DFT results

wurtzite gallium nitride in P6₃mc, defect pair of an aluminum substitutional on gallium and a vacancy on the gallium sublattice, charge 0, spin 3/2, about Cs symmetry, nucleus: Ga with 4 N at 1.91 to 1.96 Å, 3.83 Å from the atom with the most spin, mean of 2 alike by PBEsol on HSE06 geometries (remark: the sign means little, as η is near 1) => quadrupole coupling eQVzz/h of ⁶⁹Ga 8.80 MHz